First-principles data

| Formula | Symmetry | Case | Method | Remark | Result |
|---|---|---|---|---|---|
| rutile SnO2 | P42/mnm | Cr on Sn's site, charge 0, spin 1, about D2h symmetry, nucleus: Sn with 6 O at 2.06 to 2.08 Å, 3.69 Å from the atom with the most spin, mean of 4 alike | HSE06 | - | atomic spin population (Voronoi partitioning) 0.001 electrons; Ns↑ − Ns↓ in the atom's PAW sphere 0.001 electrons; p-orbital spin population in the atom's PAW sphere 0.001 electrons |
| A-La₂O₃ | - | Zn_La, charge -2, spin 1/2, about Cs symmetry, nucleus: O with 1 Zn at 2.14 Å and 3 La at 2.40 to 2.43 Å, 2.14 Å from the atom with the most spin, mean of 3 alike | r²SCAN on HSE06 geometries | this charge is never the stable one; in a test radical the isotropic part was over 25% off the all-electron value | isotropic ¹⁷O HFCC -55.2 MHz; anisotropic ¹⁷O hyperfine coupling constant b (A∥ = a + 2b) -6.03 MHz |
| heavily C-doped GaAlAs₂ (P-4m2) with 3.12% substitution on the As sublattice (6.8×10²⁰ cm⁻³) | - | ordered alloy, periodic array of neutral dopants, at the undoped r2SCAN lattice, no spin-orbit coupling | LAK on r²SCAN geometries | not checked against measurements | energy of the VBM above the Fermi level for the undoped host at the same hole concentration, assuming rigid bands 0.185 eV; rigid-band DOS at EF of the host at the same p-type carrier concentration 5.9e+21 per eV per cm³ |
| an intermediate of the gas-phase ligand exchange Ti(CH3)Cl3 + AlI3 → Ti(CH3)Cl2I + AlClI2 | - | singlet, with both the old and the new bonds | r²SCAN-D4//ωB97X-D3(BJ) | not checked against measurements | ΔH(298 K) relative to separated reactants -49.5 kJ/mol |
| interstitial H near the interface of SiO2 on relaxed Si0.25Ge0.75(001) | - | 1.0 Å into the amorphous SiO2 from interface 2, bonded to 1 Ge + 1 Si at charge +1, bonded to 1 Si at charge -1 | HSE06 | one site in one model; its depth differs with its charge; this method missed its lab check | effective correlation energy U for defect charge q = 0 -0.15 eV |
| (2×1)-reconstructed silicon (100) surface with one fluorine atom bonded to each dimer atom | - | one impact of a neutral 35 eV Ar atom, incident along the normal, aimed at a point 0.1 Å from the highest atom, which is F, on a line that passes 0.11 Å from F 1.5 Å above the top and 0.60 Å from Si at the top, slab at 0 K, at the moment of the greatest force on the projectile | PBEsol on r²SCAN geometries | not checked against measurements; one trajectory, not a mean | potential energy relative to the slab at rest and the projectile at infinity 15.31 eV |
| layered hexagonal (held flat) AlN with In on 8.33% of the cation sites and Lu on 8.33% of the cation sites | - | stress-free, one quasi-random Al40In4Lu4N48 cell | r2SCAN | not checked against measurements | ΔE relative to wurtzite 262.8 meV per formula unit |
| N on Si's site with added H near the interface of HfO2 on Si(001) | - | 1.8 Å into the Si from interface 1, the upper (001) face of Si against HfO2 | TASK | one site in one model; a metastable level in HSE06; the passivant doesn't stay bonded at the defect; includes a wider rearrangement of the stack; its depth differs with its charge; the same calculation in HSE06 missed its lab check | (-1/-2) charge transition level above the Si VBM 0.02 eV |
| amorphous InGaZnO_x (In/Ga/Zn molar ratio 3/2/1) | - | Ga atom (bonded to 4 O; 3.81 Å from the defect) at an O vacancy (charge 0; the missing O was bonded to 2 In, 1 Ga and 1 Zn; nearest metals Zn at 1.5 Å, Ga at 1.7 Å, In at 2.2 Å, In at 2.7 Å and In at 3.2 Å) | r2SCAN | such values missed their lab check; a learned potential made the glass; the sign means little, as η is near 1 | C_Q (e²qQ/h) of ⁷¹Ga -16.8 MHz; EFG asymmetry parameter η 0.98 |
| bare Ru(0001) | - | band of the symmetric C-H stretch of CH3 bonded to three Ru (one mode per cell) at the reacting site after the step SiMe3* → SiMe2* + Me* (earlier: SiMe3(NMe2) dissociates at its bond to NMe2), 1.0 nm² cell | rev-vdW-DF2 | the product may have lower forms | average bond length for the stretching mode 1.125 Å |
| β-Si3N4(0001) with 6.0 Si-H and 6.0 NH per nm² | - | one impact of a neutral 25 eV Ar atom, incident along the normal, aimed at a point 0.1 Å from the highest Si atom, on a line that passes 0.90 Å from H 1.0 Å above the top and 0.10 Å from Si 0.1 Å below the top, slab at 0 K, depths below the host's highest atom, negative above it | r²SCAN molecular dynamics | one trajectory, not a mean | projectile kinetic energy at 1.2 fs 25.00 eV; projectile kinetic energy at 7.1 fs 24.83 eV; projectile kinetic energy at 13 fs 23.68 eV; projectile kinetic energy at 18.9 fs 20.53 eV; projectile kinetic energy at 26.3 fs 9.71 eV; projectile kinetic energy at 28.4 fs 5.15 eV |
| sapphire (Al₂O₃) | - | Tc_Al, charge -1, spin 1/2, about C3 symmetry, nucleus: Tc with 6 O at 2.07 to 2.10 Å, part of the defect and with the most spin | PBEsol on HSE06 geometries | not checked against measurements | CQ(⁹⁹Tc) -49.7 MHz |
| clean Al(111) | - | surface Al atom (bonded to 9 Al, and to Ni of the adsorbate; 0.1 Å above the adsorbate-free surface's top heavy atom; one of 3 alike) beside the adsorbed product of the step Ni(CO)4 → Ni(CO)3* + CO*, coverage 0.91 per nm² | r²SCAN on r²SCAN+rVV10 geometries | the product may have lower forms | Q_Bader of Al (ground state) 0.33 e; net Bader charge of the core-ionized aluminum atom, core-hole charge included -1.14 e |
| shorted FeCAP made of (001)-oriented Pca21 HfO₂ and (111)-oriented, titanium-terminated TiN electrodes | - | 8 cation planes thick, rock-salt TiN strained to fit the film, abrupt single-domain model, polarization counted from cubic fluorite, with 1/2 O removed and 1/2 F added for each outermost cation at its top interface, polarized away from the top interface | LDA on r²SCAN+rVV10 geometries | not checked against measurements | electric field in the film perpendicular to the interfaces (positive in the polarisation direction) 0.0 MV/cm |
| gas-phase protolysis MoO2(acac)2 + N2H4 → MoO2(NH2NH)(acac) + Hacac | - | Hacac: acetylacetone (enol), acac: acetylacetonate | ωB97X-D3(BJ) | - | Mo-N distance (new bond, first product) 2.00 Å; Mayer bond order (MBO) of the newly formed Mo–N bond in the first product 1.31; Hirshfeld atomic charge of molybdenum in product 1 0.89 e; interatomic distance R(H-O) of the newly created bond in the second product 1.01 Å; Mayer bond order between the newly bonded H and O atoms in the second product 0.86 |
| an isolated pair of neutral Ta and Hg atoms | - | lowest electronic state found, positive if the Hg end is positive | scalar-relativistic r²SCAN | - | dipole moment at R = 0.45 Å -1.91 D; dipole moment at R = 0.5 Å -2.29 D; dipole moment at R = 0.6 Å -3.65 D; dipole moment at R = 0.7 Å -6.11 D; dipole moment at R = 0.8 Å -0.61 D; dipole moment at R = 0.9 Å -0.40 D |
| Si0.5Ge0.5(100)-(2×1), with one H on each dimer atom | - | surface Si atom (bonded to Si and 2 Ge, and to Ga of the adsorbate; level with the adsorbate-free surface's top heavy atom) beside the adsorbed product of the step Si-H* + GaMe3 → Si-GaMe2* + CH4, coverage 0.82 per nm² | r²SCAN+rVV10 | one random arrangement of the alloy; the product may have lower forms | Si-Si bond distance 2.36 Å; distance from Si to its nearest bonded Ge neighbour 2.41 Å; longest Si–Ge bond 2.46 Å; Si(surface)-Ga(adsorbate) bond distance 2.40 Å |
| a-Al₂O₃ on bixbyite-type In₂O₃(001) | - | O atom (bonded to 3 Al at 1.78 to 2.06 Å; 2.2 Å from the defect's centre; 5.4 Å into the amorphous Al2O3 from the other interface) at interstitial H (charge +1; 4.2 Å into the amorphous Al2O3 from the interface) in a stack | r²SCAN ΔSCF on HSE06 geometries | atoms' shifts narrowly missed their lab check; one small model of the interface; includes a wider rearrangement of the stack | O 1s core-level shift relative to the same atom in the defect-free structure 0.78 eV |
| MgZnSe₂ | P4̄m2 | Sb_Mg, an ordered alloy | HSE06 | - | zero-phonon line for hole capture in charge state 0 2.11 eV; Franck–Condon relaxation energy on hole trapping by the 0 charge state 0.76 eV; mean energy of the phonons coupled to hole capture by a centre of charge 0 16 meV; lower bound to the Huang-Rhys S factor for hole capture at a centre in charge state 0 49.0; ΔEb (classical, nonradiative hole capture, q = 0) 0.59 eV; photoluminescence peak energy for radiative recombination of a valence-band hole with the defect in charge state 0 1.34 eV |
| amorphous InGaZnO_x (In/Ga/Zn molar ratio 5/1/6) | - | O atom (bonded to 2 In and 2 Zn; 3.27 Å from the defect) at an O vacancy holding one H (charge +1; as H on metal; the missing O was bonded to 2 In and 2 Zn; nearest metals In at 1.8 Å, In at 2.1 Å, Zn at 2.4 Å, Zn at 2.7 Å and Zn at 2.9 Å) | LAK on r²SCAN geometries | such values missed their lab check; a learned potential made the glass; includes a lasting rearrangement of the glass | C_Q (e²qQ/h) of ¹⁷O -1.75 MHz |
| MgO | Fm3̄m | Pd_Mg, neutral, 2 unpaired electrons | r²SCAN + T-matrix | not checked against measurements; leaves out scattering by the defect's spin or reorientation | lowest frequency of resonant phonon scattering, identified from phase shifts, sharp or broad 5.0 THz |
| amorphous In-Ga-Zn oxide (In:Ga:Zn = 10:1:1) | - | O atom (bonded to 2 In and 2 Zn at 1.92 to 2.24 Å), defect-free, quenched sample 6 | r²SCAN with semicore states | such values missed their lab check; a learned potential made the glass | C_Q (e²qQ/h) of ¹⁷O 1.56 MHz |
| shorted FeCAP made of (001)-oriented Pca21 Hf₀.₅Zr₀.₅O₂ and (111)-oriented, titanium-terminated TiN electrodes | - | 8 cation planes thick, ordered alloy, rock-salt TiN strained to fit the film, abrupt single-domain model, polarization counted from cubic fluorite, with W in place of all the outermost cations and 1 O added for each outermost cation at its top interface, polarized away from the top interface, planes counted from the interface that the polarization points away from | r²SCAN+rVV10 | not checked against measurements; the film became distorted at an interface | out-of-plane polar shift between the cation and anion sublattices at cation layer 1 -0.12 Å; out-of-plane polar shift between the cation and anion sublattices at cation layer 2 0.20 Å; out-of-plane polar shift between the cation and anion sublattices at cation layer 3 0.20 Å; out-of-plane polar shift between the cation and anion sublattices at cation layer 4 0.21 Å; out-of-plane polar shift between the cation and anion sublattices at cation layer 5 0.21 Å; out-of-plane polar shift between the cation and anion sublattices at cation layer 6 0.21 Å |
| α-cristobalite SiO₂(101) terminated by 4.9 non-geminal single silanol groups per nm² | - | reaction O-H* + Mn(MeCp)(CO)3 → O-Mn(CO)3* + MeCpH (first ligand exchange), 1.63 nm² cell | r²SCAN+rVV10 | - | Bader charge of the reacting O atom at the transition state -1.45 e; Bader charge of the reacting H atom at the transition state 0.39 e; Bader charge of the reacting Mn atom at the transition state 1.17 e |